Computed values

When a two-dimensional (2D) nanosheet of SnPtSe₄ [C2/m] (2-layer stack) is calculated with DFT-LDA, the E_vac − E_CBM is 5.11 eV.
When the (100) facet of Ga₃PAs₂ [Imm2] (7.9 Å slab) is calculated with DFT (PBE), the E_vac − E_CBM is 3.90 eV.
We ran PBE+D3(BJ)-ATM on a two-dimensional (2D) nanosheet of In₂SeS [P3̄m1] (2-layer stack) and found that its E_vac − E_CBM is 4.55 eV.
When the (010) surface of CdBiO2Br [P21/m] (4.2 Å film) is calculated with PBE+D3(BJ), the E_vac − E_CBM is 3.56 eV.